Li4CaN2 (space group I4_1/amd) / HSE06 / theoretical Eg^dir: 2.43 eV / theoretical Eg (with SOC): 2.25 eV
La2FeO5 (space group Pnma) / HSE06 / theoretical Eg^dir: 1.06 eV
K3TaPoSe3 (space group R3m) / r2SCAN+rVV10 / theoretical Eg^dir: 2.15 eV / theoretical Eg (with SOC): 1.72 eV
C22H38F6MnN8O4P (space group P-1) / r2SCAN+rVV10 / theoretical Eg^dir: 1.77 eV